Simulation summary

According to harmonic transition-state theory on optB88-vdW//rev-vdW-DF2, WF* → W* + F* on W(110) (remark: the same calculation in rev-vdW-DF2 missed its lab check on barriers) has a log10 of the forward rate constant in s⁻¹ (200 °C) of 2.6, a log10 of the forward rate constant in s⁻¹ (300 °C) of 4.4, a log10 of the forward rate constant in s⁻¹ (400 °C) of 5.6 and a log10 of the backward rate constant in s⁻¹ (300 °C, per site at unit coverages) of 9.9.

According to r²SCAN, WSi2 (I4/mmm) (C11b structure, under hydrostatic tensile stress) has a distance between the Si-Si neighbours that the load stretches most (at 0% mean linear strain) of 2.628 Å, a distance between the Si-Si neighbours that the load stretches most (at 0.8% mean linear strain) of 2.653 Å, a distance between the Si-Si neighbours that the load stretches most (at 2% mean linear strain) of 2.690 Å, a distance between the Si-Si neighbours that the load stretches most (at 4% mean linear strain) of 2.755 Å, a distance between the Si-Si neighbours that the load stretches most (at 6% mean linear strain) of 2.821 Å and a distance between the Si-Si neighbours that the load stretches most (at 8% mean linear strain) of 2.889 Å.